Calculated properties

formula	space group	case	theory	result
Mg2IrGa3	No. 194	193Ir Mössbauer effect	r2SCAN meta-GGA	quadrupolar splitting for Ir -1.76 mm/s; Ir-site Vzz -11.4 ×10²¹ V/m²; EFG asymmetry parameter η at the Ir site 0.00
RbUIrO6	No. 74	193Ir Mössbauer effect	r2SCAN meta-GGA	quadrupolar splitting for Ir 3.23 mm/s; Ir-site Vzz 20.9 ×10²¹ V/m²; EFG asymmetry parameter η at the Ir site 0.05
CaAgAu2Ga2	No. 164	197Au Mössbauer effect	r2SCAN meta-GGA	quadrupolar splitting for Au 1.69 mm/s; Au-site Vzz 15.9 ×10²¹ V/m²; EFG asymmetry parameter η at the Au site 0.00
YIrGe	No. 62	193Ir Mössbauer effect	r2SCAN meta-GGA	quadrupolar splitting for Ir 2.35 mm/s; Ir-site Vzz 13.6 ×10²¹ V/m²; EFG asymmetry parameter η at the Ir site 0.88
Sc2AuAl2	P4/mbm	197Au Mössbauer spectrum	r2SCAN meta-GGA	quadrupolar splitting for Au 0.75 mm/s; Au-site Vzz 7.09 ×10²¹ V/m²; EFG asymmetry parameter η at the Au site 0.00
TiAuSi2	No. 63	197Au Mössbauer effect	r2SCAN meta-GGA	quadrupolar splitting for Au -1.84 mm/s; Au-site Vzz -16.9 ×10²¹ V/m²; EFG asymmetry parameter η at the Au site 0.40
La2NiIr2	Immm	193Ir Mössbauer spectrum	r2SCAN meta-GGA	quadrupolar splitting for Ir 5.75 mm/s; Ir-site Vzz 33.8 ×10²¹ V/m²; EFG asymmetry parameter η at the Ir site 0.80
SrLaAgAu	No. 38	197Au Mössbauer effect	r2SCAN meta-GGA	quadrupolar splitting for Au 2.02 mm/s; Au-site Vzz 16.8 ×10²¹ V/m²; EFG asymmetry parameter η at the Au site 0.93
BaIrAs2	No. 63	193Ir Mössbauer effect	r2SCAN meta-GGA	quadrupolar splitting for Ir 1.07 mm/s; Ir-site Vzz 6.63 ×10²¹ V/m²; EFG asymmetry parameter η at the Ir site 0.54
Ag2AuGa8	C2/m	197Au Mössbauer spectrum	r2SCAN meta-GGA	quadrupolar splitting for Au 0.94 mm/s; Au-site Vzz 8.80 ×10²¹ V/m²; EFG asymmetry parameter η at the Au site 0.24
CaIrInSn	Cmc21	193Ir Mössbauer spectrum	r2SCAN meta-GGA	quadrupolar splitting for Ir -1.24 mm/s; Ir-site Vzz -7.29 ×10²¹ V/m²; EFG asymmetry parameter η at the Ir site 0.79
Pd2AuZn4	I4/mmm	197Au Mössbauer spectrum	r2SCAN meta-GGA	quadrupolar splitting for Au 1.69 mm/s; Au-site Vzz 16.0 ×10²¹ V/m²; EFG asymmetry parameter η at the Au site 0.00
Sr2AuZn7	No. 115	197Au Mössbauer effect	r2SCAN meta-GGA	quadrupolar splitting for Au 1.14 mm/s; Au-site Vzz 10.8 ×10²¹ V/m²; EFG asymmetry parameter η at the Au site 0.00
La3IrAg2	No. 65	193Ir Mössbauer effect	r2SCAN meta-GGA	quadrupolar splitting for Ir -1.13 mm/s; Ir-site Vzz -6.87 ×10²¹ V/m²; EFG asymmetry parameter η at the Ir site 0.66
Y2AuIn	No. 38	197Au Mössbauer effect	r2SCAN meta-GGA	quadrupolar splitting for Au 2.62 mm/s; Au-site Vzz 24.6 ×10²¹ V/m²; EFG asymmetry parameter η at the Au site 0.20
TlAuI2Br6	No. 2	197Au Mössbauer effect	r2SCAN+rVV10	quadrupolar splitting for Au -0.55 mm/s; Au-site Vzz -5.04 ×10²¹ V/m²; EFG asymmetry parameter η at the Au site 0.39
SrGaIrO5	C2/c	193Ir Mössbauer spectrum	r2SCAN meta-GGA	quadrupolar splitting for Ir 5.87 mm/s; Ir-site Vzz 35.4 ×10²¹ V/m²; EFG asymmetry parameter η at the Ir site 0.68
Sr2MgIr	No. 160	193Ir Mössbauer effect	r2SCAN+rVV10	quadrupolar splitting for Ir 1.02 mm/s; Ir-site Vzz 6.61 ×10²¹ V/m²; EFG asymmetry parameter η at the Ir site 0.00
Mg2AuInSe4	I-42m	197Au Mössbauer spectrum	r2SCAN+rVV10	quadrupolar splitting for Au 0.28 mm/s; Au-site Vzz 2.68 ×10²¹ V/m²; EFG asymmetry parameter η at the Au site 0.00
Ti4IrN2	Cmcm	193Ir Mössbauer spectrum	r2SCAN meta-GGA	quadrupolar splitting for Ir 3.73 mm/s; Ir-site Vzz 21.1 ×10²¹ V/m²; EFG asymmetry parameter η at the Ir site 0.96
PtAu2Zn4	No. 65	197Au Mössbauer effect	r2SCAN meta-GGA	quadrupolar splitting for Au 1.31 mm/s; Au-site Vzz 12.1 ×10²¹ V/m²; EFG asymmetry parameter η at the Au site 0.35
BaMg2Ir	No. 63	193Ir Mössbauer effect	r2SCAN meta-GGA	quadrupolar splitting for Ir 2.22 mm/s; Ir-site Vzz 13.9 ×10²¹ V/m²; EFG asymmetry parameter η at the Ir site 0.46
Co4Ir	No. 74	193Ir Mössbauer effect	r2SCAN meta-GGA	quadrupolar splitting for Ir 0.77 mm/s; Ir-site Vzz 5.01 ×10²¹ V/m²; EFG asymmetry parameter η at the Ir site 0.02
Pd5Cu2Au	No. 71	197Au Mössbauer effect	r2SCAN meta-GGA	quadrupolar splitting for Au -0.92 mm/s; Au-site Vzz -7.98 ×10²¹ V/m²; EFG asymmetry parameter η at the Au site 0.73